First-principles data

When Ba6RhN [C2/m] is calculated with r2SCAN+rVV10, the ΔHf is -0.28 eV/atom.
We ran r2SCAN+rVV10 on MgZnSe2 [Pmn21] and found that its ΔHf is -1.12 eV/atom.
When Co3TeO8 [R-3m] is calculated with r2SCAN+U+rVV10, the ΔHf is -0.99 eV/atom.
We ran DFT (r2SCAN) on a random alloy of CaSn0.75Rh0.25O3 [Pnma] and found that its ΔHf is -2.33 eV/atom.
When YFeB [P4/nmm] is calculated with r2SCAN+rVV10, the ΔHf is -0.32 eV/atom.
When Sn2(SO4)3 [P-1] is calculated with r2SCAN+rVV10, the ΔHf is -1.52 eV/atom.
We ran DFT (r2SCAN) on Zr2N [P4_2/mnm] and found that its ΔHf is -1.38 eV/atom.
When sodium hexachloroniobate [P2_1/c] is calculated with r2SCAN+rVV10, the ΔHf is -1.73 eV/atom.